First-principles data

When P42/nmc tetragonal HfO<sub>2</sub>, Gd on 6.25% of cation sites, compensating O vacancies on 1.56% of O sites (ε<sub>xx</sub> = ε<sub>yy</sub> = -1% referred to the polar phase's (001) plane, this phase's own lowest-energy orientation, one SQS realization, Hf<sub>30</sub>Gd<sub>2</sub>O<sub>63</sub>) is calculated with r²SCAN (remark: the same calculation in r2SCAN+rVV10 missed its lab check; the tetragonal cell is distorted, and is tetragonal only on average; functionals disagree widely), the mean static relative permittivity at constant strain is 26.3, the clamped out-of-plane static dielectric constant with the c axis lying in the film plane is 28.1, the lowest eigenvalue of the clamped static dielectric tensor is 20.0, the intermediate principal static dielectric constant at constant strain is 26.0 and the largest principal static dielectric constant at fixed strain is 32.9. When P42/nmc tetragonal Hf<sub>0.5</sub>Zr<sub>0.5</sub>O<sub>2</sub>, Al on 12.5% of cation sites, compensating O vacancies on 3.12% of O sites (ε<sub>xx</sub> = ε<sub>yy</sub> = -2% referred to the polar phase's (001) plane, this phase's own lowest-energy orientation, one SQS realization, Hf<sub>14</sub>Zr<sub>14</sub>Al<sub>4</sub>O<sub>62</sub>) is calculated with GGA-PBEsol (remark: the same calculation in r2SCAN+rVV10 missed its lab check; the tetragonal cell is distorted, and is tetragonal only on average), the mean static relative permittivity at constant strain is 27.8, the out-of-plane static permittivity at constant strain, with the four-fold axis perpendicular to the film is 22.5, the lowest eigenvalue of the clamped static dielectric tensor is 21.9, the intermediate principal static dielectric constant at constant strain is 27.4 and the largest principal static dielectric constant at fixed strain is 34.1. We ran r2SCAN+rVV10 with PBEsol's Born charges and ε∞ on the 8-formula-unit CaTiO<sub>3</sub> perovskite supercell with 2 Zr substituted for Ti (one SQS supercell relaxed to zero stress, P21 symmetry, a<sub>pc</sub> ≤ b<sub>pc</sub> ≤ c<sub>pc</sub>, monodomain, fixed-strain response at T = 0 K) (remark: this method missed its lab check; a very soft mode makes the permittivity uncertain along one axis; functionals give different space groups; r2SCAN+rVV10 overestimates undoped CaTiO3's permittivity) and found that its mean static relative permittivity is 230, its ε<sub>a</sub>(0) is 500, its static dielectric constant along b is 105 and its static permittivity parallel to the c axis is 82.3. We ran r²SCAN on the monoclinic P21/c phase of Hf<sub>0.5</sub>Zr<sub>0.5</sub>O<sub>2</sub> with 6.25% uncompensated vacancies on the O sublattice (fully relaxed, single Hf<sub>16</sub>Zr<sub>16</sub>O<sub>60</sub> SQS) (remark: not checked against measurements) and found that its mean static relative permittivity at constant strain is 19.7, its average high-frequency dielectric constant ε<sub>∞</sub> is 5.71, its lowest eigenvalue of the clamped static dielectric tensor is 16.6, its intermediate principal static dielectric constant at constant strain is 20.0 and its largest principal static dielectric constant at fixed strain is 22.6. When tetragonal (P42/nmc) Hf0.5Zr0.5O2 with Si on 3.12% of the cation sites (stress-free, one quasi-random Zr16Hf15SiO64 cell) is calculated with GGA-PBEsol (remark: the same calculation in r2SCAN+rVV10 missed its lab check; functionals disagree widely), the mean static relative permittivity at constant strain is 52.1, the lowest eigenvalue of the clamped static dielectric tensor is 21.0, the intermediate principal static dielectric constant at constant strain is 66.5 and the largest principal static dielectric constant at fixed strain is 68.9. We ran GGA-PBEsol on the 4-formula-unit SrTiO<sub>3</sub> perovskite supercell with 1 Hf substituted for Ti ((001)-oriented film under -2% epitaxial strain, P4 symmetry, pseudocubic axes a ≤ b, monodomain at 0 K and fixed strain) (remark: the same calculation in r2SCAN+rVV10 missed its lab check; for one orientation of the dopants; the cell is polar, so this may be a frozen ferroelectric's response; omits the quantum motion that keeps real SrTiO3 non-polar) and found that its mean static relative permittivity is 97.7, its static ε<sub>r</sub> perpendicular to the film surface is 41.2, its ε<sub>a</sub>(0) is 126, its static dielectric constant along b is 126 and its static permittivity parallel to the c axis is 41.2. We ran r²SCAN on Pca2₁ Hf<sub>0.5</sub>Zr<sub>0.5</sub>O<sub>2</sub> with 3.12% C on the cation sites (fully relaxed, single Zr<sub>16</sub>Hf<sub>15</sub>CO<sub>64</sub> SQS) and found that its mean static relative permittivity at constant strain is 22.9, its static dielectric constant along the long a axis at fixed strain is 20.3, its static dielectric constant along b at fixed strain is 23.8 and its clamped static relative permittivity along the polar axis c is 24.5. We ran GGA-PBEsol on polar orthorhombic (space group No. 29) HfO<sub>2</sub> with Si on 6.25% of cation sites, the dopants arranged to fill adjacent cation planes normal to c in turn (fully relaxed Hf<sub>30</sub>Si<sub>2</sub>O<sub>64</sub> supercell) and found that its mean static relative permittivity at constant strain is 23.0, its static dielectric constant along the long a axis at fixed strain is 19.1, its static dielectric constant along b at fixed strain is 24.9 and its clamped static relative permittivity along the polar axis c is 25.0. When the Ruddlesden–Popper (RP) compound Sr<sub>3</sub>Zr<sub>2</sub>O<sub>7</sub> ((001) film at -2% biaxial strain, space group Cmc21, the ideal Ruddlesden-Popper cell's axes a ≤ b, single domain at 0 K and fixed strain) is calculated with DFT-LDA (remark: not checked against measurements), the mean static relative permittivity is 26.0, the static ε<sub>r</sub> perpendicular to the film surface is 19.1, the ε<sub>a</sub>(0) is 29.4, the static dielectric constant along b is 29.4 and the static permittivity parallel to the c axis is 19.1. When anatase-type TiO<sub>2</sub> with Te occupying 4 of the Ti sites in 8 formula units (one SQS supercell relaxed to zero stress, P1 symmetry, parent anatase axes, a ≤ b, clamped single-domain response at 0 K) is calculated with DFT-LDA (remark: the same calculation in r2SCAN+rVV10 missed its lab check; the anatase cell is partly reconstructed; functionals give different forms of the anatase cell; the cell is polar, so this may be a frozen ferroelectric's response), the mean static relative permittivity is 35.6, the ε<sub>a</sub>(0) is 29.1, the static dielectric constant along b is 41.1 and the static permittivity parallel to the c axis is 36.7. When t-ZrO<sub>2</sub> (space group P42/nmc) with 6.25% Sc on cation sites, 1.56% compensating V_O and 1.56% uncompensated V_O, each per O site (fully relaxed, single Zr<sub>30</sub>Sc<sub>2</sub>O<sub>62</sub> SQS) is calculated with DFT-LDA (remark: the same calculation in r2SCAN+rVV10 missed its lab check), the mean static relative permittivity at constant strain is 37.9, the lowest eigenvalue of the clamped static dielectric tensor is 22.1, the intermediate principal static dielectric constant at constant strain is 44.9 and the largest principal static dielectric constant at fixed strain is 46.7. When TiO<sub>2</sub> (anatase, 16 f.u.) with Ti partially replaced by 1 Ga and 1 Ta (lowest arrangement found, stress-free, space group Pmm2, the ideal anatase cell's axes a ≤ b, single domain at 0 K and fixed strain) is calculated with GGA-PBEsol (remark: the same calculation in r2SCAN+rVV10 missed its lab check), the mean static relative permittivity is 46.8, the ε<sub>a</sub>(0) is 58.8, the static dielectric constant along b is 55.0 and the static permittivity parallel to the c axis is 26.6. We ran r2SCAN+rVV10 with PBEsol's Born charges and ε∞ on Ge-doped rutile TiO<sub>2</sub> (3 Ge replacing Ti in 8 formula units) (one quasi-random cell, stress-free, space group C2/m, the ideal rutile cell's axes a ≤ b, single domain at 0 K and fixed strain) (remark: this method missed its lab check; undoped rutile TiO2 comes out much too soft) and found that its mean static relative permittivity is 52.4, its ε<sub>a</sub>(0) is 56.7, its static dielectric constant along b is 56.7 and its static permittivity parallel to the c axis is 43.6. We ran r2SCAN+rVV10 on P42/nmc tetragonal ZrO<sub>2</sub>, Mg on 3.12% of cation sites, compensating O vacancies on 1.56% of O sites (ε<sub>xx</sub> = ε<sub>yy</sub> = +1% referred to the polar phase's (111) plane, this phase's own lowest-energy orientation, one SQS realization, Zr<sub>31</sub>MgO<sub>63</sub>) (remark: this method missed its lab check) and found that its mean static relative permittivity at constant strain is 50.3, its static permittivity normal to the film at fixed strain, with its fourfold axis at about 55° to the film's normal is 36.0, its lowest eigenvalue of the clamped static dielectric tensor is 18.9, its intermediate principal static dielectric constant at constant strain is 47.5 and its largest principal static dielectric constant at fixed strain is 84.4. When monoclinic (P21/c) ZrO2 with uncompensated vacancies on 3.12% of the O sites (clamped to the polar phase's (111) plane at +2% biaxial strain, in its own lowest orientation, Zr32O62 cell) is calculated with DFT-LDA (remark: not checked against measurements), the mean static relative permittivity at constant strain is 21.4, the clamped static out-of-plane κ for a long axis about 55° and a 2-fold axis about 55° to the film normal, the normal lying in the obtuse angle is 21.8, the average high-frequency dielectric constant ε<sub>∞</sub> is 6.26, the lowest eigenvalue of the clamped static dielectric tensor is 18.3, the intermediate principal static dielectric constant at constant strain is 22.7 and the largest principal static dielectric constant at fixed strain is 23.3. When polar orthorhombic (Pca21) ZrO<sub>2</sub> with Y on 9.38% of the cation sites and V on 9.38% of the cation sites (fully relaxed, single Zr<sub>26</sub>Y<sub>3</sub>V<sub>3</sub>O<sub>64</sub> SQS) is calculated with DFT-LDA, the mean static relative permittivity at constant strain is 33.8, the static dielectric constant along the long a axis at fixed strain is 29.8, the static dielectric constant along b at fixed strain is 32.8 and the clamped static relative permittivity along the polar axis c is 38.8. When K-substituted m-phase ZrO<sub>2</sub> (P21/c) with a K cation fraction of 6.25% and a compensating O-vacancy fraction of 4.69% (fully relaxed, single Zr<sub>30</sub>K<sub>2</sub>O<sub>61</sub> SQS) is calculated with DFT-LDA, the mean static relative permittivity at constant strain is 18.9, the lowest eigenvalue of the clamped static dielectric tensor is 15.7, the intermediate principal static dielectric constant at constant strain is 20.1 and the largest principal static dielectric constant at fixed strain is 20.9. We ran r²SCAN on polar orthorhombic (Pca21) Hf<sub>0.5</sub>Zr<sub>0.5</sub>O<sub>2</sub> with Al on 6.25% of the cation sites and compensating vacancies on 1.56% of the O sites ((001) film, +1% epitaxial strain, one Hf<sub>15</sub>Zr<sub>15</sub>Al<sub>2</sub>O<sub>63</sub> SQS supercell) (remark: not checked against measurements) and found that its mean static relative permittivity at constant strain is 26.8, its film k value (static, out-of-plane, fixed strain) is 30.3, its average high-frequency dielectric constant ε<sub>∞</sub> is 4.75, its static dielectric constant along the long a axis at fixed strain is 20.9, its static dielectric constant along b at fixed strain is 29.4 and its clamped static relative permittivity along the polar axis c is 30.3. We ran r²SCAN on oxygen-deficient ferroelectric o-phase HfO<sub>2</sub> (Pca2_1), uncompensated, O-site vacancy fraction 3.12% ((001) thin film biaxially strained by +2%, Hf<sub>32</sub>O<sub>62</sub> simulation cell) (remark: not checked against measurements) and found that its mean static relative permittivity at constant strain is 24.2, its film k value (static, out-of-plane, fixed strain) is 24.2, its average high-frequency dielectric constant ε<sub>∞</sub> is 5.06, its static dielectric constant along the long a axis at fixed strain is 21.0, its static dielectric constant along b at fixed strain is 27.5 and its clamped static relative permittivity along the polar axis c is 24.2. When polar Pca2₁ HfO<sub>2</sub> with cation-site Sc and anion-site F fractions of 12.5% and 6.25% respectively (fully relaxed, single Hf<sub>28</sub>Sc<sub>4</sub>O<sub>60</sub>F<sub>4</sub> SQS) is calculated with r²SCAN, the mean static relative permittivity at constant strain is 20.5, the static dielectric constant along the long a axis at fixed strain is 18.5, the static dielectric constant along b at fixed strain is 21.3 and the clamped static relative permittivity along the polar axis c is 21.8. We ran DFT-LDA on Hf<sub>0.5</sub>Zr<sub>0.5</sub>O<sub>2</sub>:Ga,Sc (P21/c monoclinic), Ga on 6.25% and Sc on 6.25% of cation sites, compensating vacancies on 3.12% of O sites (fully relaxed, single Hf<sub>14</sub>Zr<sub>14</sub>Ga<sub>2</sub>Sc<sub>2</sub>O<sub>62</sub> SQS) and found that its mean static relative permittivity at constant strain is 18.3, its lowest eigenvalue of the clamped static dielectric tensor is 15.6, its intermediate principal static dielectric constant at constant strain is 18.6 and its largest principal static dielectric constant at fixed strain is 20.7. When Sr-substituted m-phase ZrO<sub>2</sub> (P21/c) with a Sr cation fraction of 6.25% and a compensating O-vacancy fraction of 3.12% (ε<sub>xx</sub> = ε<sub>yy</sub> = 0% referred to the polar phase's (001) plane, this phase's own lowest-energy orientation, one SQS realization, Zr<sub>30</sub>Sr<sub>2</sub>O<sub>62</sub>) is calculated with DFT-LDA (remark: not checked against measurements), the mean static relative permittivity at constant strain is 19.4, the clamped static out-of-plane κ for the long axis along the film normal and the 2-fold axis in the film plane is 16.5, the average high-frequency dielectric constant ε<sub>∞</sub> is 5.19, the lowest eigenvalue of the clamped static dielectric tensor is 16.4, the intermediate principal static dielectric constant at constant strain is 20.6 and the largest principal static dielectric constant at fixed strain is 21.3. When anatase TiO<sub>2</sub>:Mg,H (1 Mg replacing Ti, 2 interstitial H, 16-formula-unit cell) (lowest in energy of the arrangements tried, relaxed to σ<sub>ij</sub> = 0, P1 space group, ideal anatase frame with a ≤ b, one domain, fixed-strain response at 0 K) is calculated with GGA-PBEsol (remark: the same calculation in r2SCAN+rVV10 missed its lab check), the mean static relative permittivity is 50.2, the ε<sub>a</sub>(0) is 59.8, the static dielectric constant along b is 64.8 and the static permittivity parallel to the c axis is 26.1. We ran r2SCAN+rVV10 on Pca2₁ HfO<sub>2</sub> with 12.5% Ti on the cation sites ((001) film, +2% epitaxial strain, one Hf<sub>28</sub>Ti<sub>4</sub>O<sub>64</sub> SQS supercell) (remark: not checked against measurements) and found that its mean static relative permittivity at constant strain is 31.2, its film k value (static, out-of-plane, fixed strain) is 33.7, its average high-frequency dielectric constant ε<sub>∞</sub> is 4.94, its static dielectric constant along the long a axis at fixed strain is 22.8, its static dielectric constant along b at fixed strain is 37.2 and its clamped static relative permittivity along the polar axis c is 33.7. When polar orthorhombic (Pca21) Hf<sub>0.5</sub>Zr<sub>0.5</sub>O<sub>2</sub> with Cd on 6.25% of the cation sites and compensating vacancies on 3.12% of the O sites (fully relaxed, single Hf<sub>15</sub>Zr<sub>15</sub>Cd<sub>2</sub>O<sub>62</sub> SQS) is calculated with HSE, the mean static relative permittivity at constant strain is 22.3, the static dielectric constant along the long a axis at fixed strain is 19.8, the static dielectric constant along b at fixed strain is 23.1 and the clamped static relative permittivity along the polar axis c is 24.0. We ran GGA-PBEsol on t-HfO<sub>2</sub> (space group P42/nmc) with 6.25% Y on cation sites, 1.56% compensating V_O and 1.56% uncompensated V_O, each per O site (fully relaxed, single Hf<sub>30</sub>Y<sub>2</sub>O<sub>62</sub> SQS) (remark: the same calculation in r2SCAN+rVV10 missed its lab check; the tetragonal cell is distorted, and is tetragonal only on average; the atoms moved further after the cell was relaxed, which leaves some stress) and found that its mean static relative permittivity at constant strain is 34.3, its lowest eigenvalue of the clamped static dielectric tensor is 22.3, its intermediate principal static dielectric constant at constant strain is 38.1 and its largest principal static dielectric constant at fixed strain is 42.7. When perovskite (SrTiO<sub>3</sub>)_4 containing 1 Ti-site Mg and 2 Sr-site La (lowest-energy config. found, stress = 0, SG P1, pseudocubic a ≤ b ≤ c, single domain, 0 K, const. strain) is calculated with DFT-LDA (remark: the same calculation in r2SCAN+rVV10 missed its lab check; the cell is polar, so this may be a frozen ferroelectric's response; omits the quantum motion that keeps real SrTiO3 non-polar), the mean static relative permittivity is 73.7, the ε<sub>a</sub>(0) is 53.3, the static dielectric constant along b is 71.4 and the static permittivity parallel to the c axis is 96.4. We ran r²SCAN on P42/nmc tetragonal ZrO<sub>2</sub>, Gd on 6.25% of cation sites, compensating O vacancies on 1.56% of O sites (ε<sub>xx</sub> = ε<sub>yy</sub> = +1% referred to the polar phase's (111) plane, this phase's own lowest-energy orientation, one SQS realization, Zr<sub>30</sub>Gd<sub>2</sub>O<sub>63</sub>) (remark: the same calculation in r2SCAN+rVV10 missed its lab check; the tetragonal cell is distorted, and is tetragonal only on average) and found that its mean static relative permittivity at constant strain is 38.3, its static permittivity normal to the film at fixed strain, with its fourfold axis at about 55° to the film's normal is 32.1, its lowest eigenvalue of the clamped static dielectric tensor is 20.8, its intermediate principal static dielectric constant at constant strain is 39.7 and its largest principal static dielectric constant at fixed strain is 54.3. When P42/nmc tetragonal ZrO<sub>2</sub>, Ga on 6.25% of cation sites, compensating O vacancies on 1.56% of O sites (ε<sub>xx</sub> = ε<sub>yy</sub> = +1% referred to the polar phase's (001) plane, this phase's own lowest-energy orientation, one SQS realization, Zr<sub>30</sub>Ga<sub>2</sub>O<sub>63</sub>) is calculated with r2SCAN+rVV10 (remark: this method missed its lab check; the tetragonal cell is distorted, and is tetragonal only on average; functionals disagree widely), the mean static relative permittivity at constant strain is 40.2, the clamped out-of-plane static dielectric constant with the c axis lying in the film plane is 50.7, the lowest eigenvalue of the clamped static dielectric tensor is 18.6, the intermediate principal static dielectric constant at constant strain is 48.8 and the largest principal static dielectric constant at fixed strain is 53.3. We ran DFT-LDA on monoclinic (P21/c) ZrO2 with Si on 6.25% of the cation sites (stress-free, one quasi-random Zr30Si2O64 cell) and found that its mean static relative permittivity at constant strain is 18.5, its lowest eigenvalue of the clamped static dielectric tensor is 16.0, its intermediate principal static dielectric constant at constant strain is 18.8 and its largest principal static dielectric constant at fixed strain is 20.6. When HfO<sub>2</sub>:Y,Sc (P21/c monoclinic), Y on 6.25% and Sc on 6.25% of cation sites, compensating vacancies on 3.12% of O sites (fully relaxed, single Hf<sub>28</sub>Y<sub>2</sub>Sc<sub>2</sub>O<sub>62</sub> SQS) is calculated with DFT-LDA, the mean static relative permittivity at constant strain is 17.0, the lowest eigenvalue of the clamped static dielectric tensor is 14.6, the intermediate principal static dielectric constant at constant strain is 17.3 and the largest principal static dielectric constant at fixed strain is 19.0. When polar orthorhombic (Pca21) HfO2 with Te on 6.25% of the cation sites (stress-free, one quasi-random Hf30Te2O64 cell) is calculated with r2SCAN+rVV10, the mean static relative permittivity at constant strain is 22.2, the static dielectric constant along the long a axis at fixed strain is 20.7, the static dielectric constant along b at fixed strain is 24.0 and the clamped static relative permittivity along the polar axis c is 22.0.